Computed values

We ran PBEsol on LaY3Lu4O12 in Pm and found that its photon energy at which the absorption coefficient reaches 10 μm⁻¹ is 4.749 eV, its optical reflectivity at a wavelength of 589 nm is 14.73 %, its optical constant n at 589 nm is 2.246, its 589 nm extinction coefficient is 0.000, its optical constant n at 193 nm is 2.796 and its 193 nm extinction coefficient is 1.075.
We ran PBEsol on MgZrO3 in R3c and found that its photon energy at which the absorption coefficient reaches 10 μm⁻¹ is 5.003 eV, its optical reflectivity at a wavelength of 589 nm is 13.21 %, its optical constant n at 589 nm is 2.142, its 589 nm extinction coefficient is 0.000, its optical constant n at 193 nm is 2.344 and its 193 nm extinction coefficient is 1.545.
When Cu2ZnZrSe4 in I-42m is calculated with r2SCAN, the photon energy at which the absorption coefficient reaches 10 μm⁻¹ is 1.959 eV, the optical reflectivity at a wavelength of 589 nm is 38.00 %, the optical constant n at 589 nm is 4.053, the 589 nm extinction coefficient is 0.786, the optical constant n at 193 nm is 1.639 and the 193 nm extinction coefficient is 1.505.
We ran PBEsol on SrGaTaO5 in C2/c and found that its photon energy at which the absorption coefficient reaches 10 μm⁻¹ is 4.385 eV, its optical reflectivity at a wavelength of 589 nm is 13.77 %, its optical constant n at 589 nm is 2.180, its 589 nm extinction coefficient is 0.000, its optical constant n at 193 nm is 1.764 and its 193 nm extinction coefficient is 1.145.
We ran HSE06+D3(BJ) on V2Se3SH2 in Pm and found that its photon energy at which the absorption coefficient reaches 10 μm⁻¹ is 2.450 eV, its optical reflectivity at a wavelength of 589 nm is 39.54 %, its optical constant n at 589 nm is 4.388, its 589 nm extinction coefficient is 0.014, its optical constant n at 193 nm is 1.170 and its 193 nm extinction coefficient is 2.519.
We ran TM on ThTlAuSe3 in Cmcm and found that its photon energy at which the absorption coefficient reaches 10 μm⁻¹ is 2.222 eV, its optical reflectivity at a wavelength of 589 nm is 36.81 %, its optical constant n at 589 nm is 4.063, its 589 nm extinction coefficient is 0.293, its optical constant n at 193 nm is 1.858 and its 193 nm extinction coefficient is 1.860.
When vanadium at the Ga position in 3R-CuGaO2 (dopant: V, 14.3%) is calculated with PBEsol, the photon energy at which the absorption coefficient reaches 10 μm⁻¹ is 2.742 eV, the optical reflectivity at a wavelength of 589 nm is 23.85 %, the optical constant n at 589 nm is 2.860, the 589 nm extinction coefficient is 0.352, the optical constant n at 193 nm is 1.798 and the 193 nm extinction coefficient is 1.159.
We ran SCAN on c-BN and found that its photon energy at which the absorption coefficient reaches 10 μm⁻¹ is 9.505 eV, its optical reflectivity at a wavelength of 589 nm is 12.34 %, its optical constant n at 589 nm is 2.083, its 589 nm extinction coefficient is 0.000, its optical constant n at 193 nm is 2.311 and its 193 nm extinction coefficient is 0.000. In experiments on BN (F-43m), the refractive index is 2.117 (cubic (zincblende), at 589 nm, 300 K).
We ran SCAN on Sc2In3AlN6 in P31m and found that its photon energy at which the absorption coefficient reaches 10 μm⁻¹ is 3.393 eV, its optical reflectivity at a wavelength of 589 nm is 20.46 %, its optical constant n at 589 nm is 2.624, its optical constant n at 193 nm is 2.165 and its 193 nm extinction coefficient is 1.849.
When In3GaSc2P6 in C222 is calculated with HSE06, the photon energy at which the absorption coefficient reaches 10 μm⁻¹ is 2.975 eV, the optical reflectivity at a wavelength of 589 nm is 27.29 %, the optical constant n at 589 nm is 3.187, the 589 nm extinction coefficient is 0.000, the optical constant n at 193 nm is 1.667 and the 193 nm extinction coefficient is 1.791.
We ran r2SCAN on Ba4SiGe3N8 in P-4 and found that its photon energy at which the absorption coefficient reaches 10 μm⁻¹ is 3.647 eV, its optical reflectivity at a wavelength of 589 nm is 18.79 %, its optical constant n at 589 nm is 2.530, its 589 nm extinction coefficient is 0.000, its optical constant n at 193 nm is 2.339 and its 193 nm extinction coefficient is 1.365.
We ran PBEsol on Ba2Lu2CuAgS6 in Amm2 and found that its photon energy at which the absorption coefficient reaches 10 μm⁻¹ is 2.989 eV, its optical reflectivity at a wavelength of 589 nm is 25.86 %, its optical constant n at 589 nm is 3.066, its 589 nm extinction coefficient is 0.088, its optical constant n at 193 nm is 2.127 and its 193 nm extinction coefficient is 1.717.
We ran v2-sregTM on SrCaMg4Al4N8 in P1 and found that its photon energy at which the absorption coefficient reaches 10 μm⁻¹ is 3.565 eV, its optical reflectivity at a wavelength of 589 nm is 17.12 %, its optical constant n at 589 nm is 2.412, its 589 nm extinction coefficient is 0.000, its optical constant n at 193 nm is 2.149 and its 193 nm extinction coefficient is 1.232.
When InAlO3 in Cmc2_1 is calculated with rev-vdW-DF2, the photon energy at which the absorption coefficient reaches 10 μm⁻¹ is 3.785 eV, the optical reflectivity at a wavelength of 589 nm is 11.34 %, the optical constant n at 589 nm is 2.015, the 589 nm extinction coefficient is 0.000, the optical constant n at 193 nm is 2.122 and the 193 nm extinction coefficient is 0.537.
When a neutral missing O atom (VO) (site 2 of 2) in RbC3O3 in C2/m (28 atoms per supercell) is calculated with r2SCAN, the photon energy at which the absorption coefficient reaches 10 μm⁻¹ is 1.457 eV, the optical reflectivity at a wavelength of 589 nm is 17.26 %, the optical constant n at 589 nm is 1.129, the 589 nm extinction coefficient is 0.962, the optical constant n at 193 nm is 1.235 and the 193 nm extinction coefficient is 0.161.
We ran PBEsol on Y2Ga4ScAlN8 in Amm2 and found that its photon energy at which the absorption coefficient reaches 10 μm⁻¹ is 3.144 eV, its optical reflectivity at a wavelength of 589 nm is 24.19 %, its optical constant n at 589 nm is 2.934, its 589 nm extinction coefficient is 0.061, its optical constant n at 193 nm is 2.030 and its 193 nm extinction coefficient is 1.993.